| crystal | symmetry | functional | result |
|---|---|---|---|
| C-type lutetium pyrosilicate | - | r²SCAN | optical dielectric constant calculated with r2SCAN 3.10 |
| BeZnSi2P4 | I-4 | r²SCAN | κ_L along the highest-κ direction at 300 K (r2SCAN, BTE) 40.48 W/(m·K) |
| Pt5Si3 | Pbam | r²SCAN | transport spin polarisation P_t (negative for minority spin) 0.00 %; ħω_p (minimum over directions) 3.19 eV; maximum plasma frequency over all directions 4.10 eV; ρ × λ 21.2 10⁻¹⁶ Ω m²; resistivity–mean free path product along the most favorable axis 17.8 10⁻¹⁶ Ω m²; product of bulk resistivity and mean free path along the least favourable axis 27.3 10⁻¹⁶ Ω m² |
| LiBe2AlS4 | P2_1/c | r²SCAN | average volume per atom 17.0 Å³ per atom |